Computed values

Task: estimate the HISS result for an O dangling bond (backed by one Si) with added CH3 near the interface of SiO2 on Si(001) (model 2) (3.8 Å into the amorphous SiO2 from interface 2) (remark: one site in one model; its depth differs with its charge; the site was built around H, so may be tight; a lower structure may be missing; not checked against measurements).
Answer: binding energy (positive if bound) relative to a free CH3 radical, Fermi level at the VBM of Si 3.42 eV, binding energy (positive if bound) relative to a free CH3 radical, Fermi level at mid-gap of Si 2.72 eV and binding energy of CH3 relative to the free radical (positive = bound), Fermi energy at the Si conduction band edge 2.01 eV